| Crystal | Space group | Method | Mean atomic volume [Å^3/atom] |
|---|---|---|---|
| ordered TiTa0.5Nb0.5Se4 | Cm, #8 | PBEsol | 24 |
| Rb2TeBrCl3I2 | Cm | PET-MAD-S 1.6 (machine-learned potential) | 37 |
| SnAu2SrSe4 | I222, #23 | PBEsol | 27 |
| Cd2Ag3CuGe2Se4Te4 | P1, #1 | PBEsol | 27 |
| Cu2NbZr3 | P4/mmm, #123 | r2SCAN+D3(BJ)-ATM | 18 |
| AlTlRh4Sc2 | P4/mmm, #123 | r2SCAN | 16 |
| Zn2AgHf2 | P4/mbm, #127 | PET-OMat-S (machine-learned potential) | 18 |
| Ta8Sc | I4/mmm, #139 | HSE06 | 19 |